- Chevrel-phase Mo3Se4(10-11) surface, sites: 1: RPA, on RPBE's structures (remark: relaxed again to a volume 10% larger than its try's) ΔE_O* (RPA) 0.57 eV
- intermetallic Pt2Al3(01-11) surface (P-3m1), sites: 1: RPA, on RPBE's structures ΔE_O* (RPA) -0.27 eV
- intermetallic Zr2TcCo(100) surface (Fm-3m), sites: 1: RPA, on RPBE's structures ΔE_O* (RPA) -3.01 eV
- intermetallic LiPd6Pt(111) surface (Fm-3m), sites: 1: RPA, on RPBE's structures ΔE_O* (RPA) 0.76 eV
- SmPd5As (P4/mmm), (001) surface, sites: 1: RPA, on RPBE's structures ΔE_O* (RPA) 1.49 eV, CO adsorption energy (RPA) -0.82 eV, RPA adsorption energy of O relative to that of CO 2.31 eV
- intermetallic Ca3Pd2(10-11) surface (R-3), sites: 1: RPA, on RPBE's structures ΔE_O* (RPA) -2.05 eV
- Pd3P (palladium phosphide) (Pnma), (110)-oriented surface, sites: 1: RPA, on RPBE's structures ΔE_O* (RPA) 0.37 eV
- intermetallic Sr2PdAl2(110) surface (C2/c), sites: 1: RPA, on RPBE's structures ΔE_O* (RPA) -2.73 eV
- Hg3CdTe4 (P-43m), (100) surface, sites: 1: the study of adsorption in the RPA (on RPBE's orbitals and r2SCAN+rVV10's structures) ΔE_O* (RPA) 1.95 eV, ΔE_S* (RPA) 0.69 eV, E_ads(O) − E_ads(S) (RPA) 1.26 eV
- intermetallic LiPd2Bi2(10-11) surface (P-6m2), sites: 1: RPA, on RPBE's structures ΔE_O* (RPA) 0.37 eV
- intermetallic YPtCu(011) surface (Imm2), sites: 1: RPA, on RPBE's structures ΔE_O* (RPA) -1.57 eV, OH adsorption energy (RPA) -1.50 eV, RPA adsorption energy of O relative to that of OH -0.07 eV
- spinel LiO4Ti2(100) surface (Fd-3m), sites: 1: RPA, on RPBE's structures ΔE_O* (RPA) -1.28 eV
- L21 CuRh2Sn(110) surface: RPA, on RPBE's structures ΔE_O* (RPA) 0.83 eV
- AlB2-type B2Ta(10-11) surface, sites: 1: RPA, on RPBE's structures ΔE_O* (RPA) -1.52 eV
- Pd5TlS (P4/mmm), (001) surface, sites: 1: RPA, on RPBE's structures ΔE_O* (RPA) 1.75 eV, OH adsorption energy (RPA) 0.75 eV, RPA adsorption energy of O relative to that of OH 1.00 eV
- HfNb5C6 (hafnium niobium carbide) (C2/m), (111)-oriented surface, sites: 1: RPA, on RPBE's structures ΔE_O* (RPA) -1.52 eV
- LuMgCuAs2 (P3m1), (11-20) surface, sites: 1: the study of adsorption in the RPA (on RPBE's orbitals and r2SCAN's structures) ΔE_O* (RPA) -0.27 eV